DFT results

1. Pb2P2Se6 (lead selenohypodiphosphate) (space group P21/c), temperature: 300: Boltzmann equation in PBEsol average lattice thermal conductivity at room temperature from the Boltzmann transport equation (PBEsol) 0.41 W m⁻¹ K⁻¹, smallest eigenvalue of κ_lat (PBEsol, phonon BTE, T = 300 K) 0.37 W m⁻¹ K⁻¹, ratio of κph in the most conductive direction to that in the least conductive (300 K, Boltzmann equation, PBEsol) 1.29, PBEsol-BTE average phonon linewidth normalized by frequency at room temperature 5.70 %, κC/(κP + κC) at room temperature (PBEsol phonon BTE) 29.40 %